Calculated properties

r2SCAN run on Hf6Fe5Cu (Immm) finished: mass per unit volume = 12.48 g/cm^3, decomposition energy (negative if stable) = 78 meV/atom, cohesive energy per atom = 5.57 eV atom⁻¹, DOS at the Fermi level = 0.43 per eV per atom
r2SCAN run on La1 O6 Ru1 Sr1 Zn1 (P2₁) finished: volume = 12 Å³ per atom
r2SCAN+rVV10 run on scandium thiophosphate (P1̄) finished: decomposition energy for release of solid S = 0.41 eV per S atom, relative mass loss Δm/m0 for the first S removal step = 39.3 %
r2SCAN+rVV10 run on zirconium nitride bromide (R3̄m) finished: net magnetization = 0.0 μ_B/atom
HSE06 run on Ge2 K1 N3 (Cmc2₁) finished: calculated electronic band gap = 3.2 eV
r2SCAN run on LiSiON (Pca21) finished: shear elastic modulus = 90 GPa, Young's modulus (Y) = 213 GPa
r2SCAN run on B6 Ta5 (Cmmm), (131) slab finished: work function = 4.4 eV
r2SCAN run on C2 Cr2 V1 (Cmcm) finished: largest local moment = 1.83 μ_B, volume magnetization μ0M = 0.00 T, Fermi-level spin polarization magnitude = 0.00 %, FM stabilisation energy against the most favourable competing order = -116.9 meV per magnetic atom
r2SCAN run on B10 Be1 Th2 (Pbam) finished: mass per unit volume = 7.45 g/cm^3, decomposition energy (negative if stable) = -50 meV/atom, cohesive energy per atom = 6.53 eV atom⁻¹, DOS at the Fermi level = 0.15 per eV per atom
r2SCAN run on Gd1 Se4 U1 (Imm2) (remark: the magnetic order is undecided) finished: net magnetization = 1.5 μ_B/atom
r2SCAN run on Mo1 P1 Rh1 (Pnma), (210) slab finished: work function = 4.6 eV
r2SCAN run on Dy3 S4 (I4̄3d) (remark: 4f moments left out) finished: net magnetization = 0.0 μ_B/atom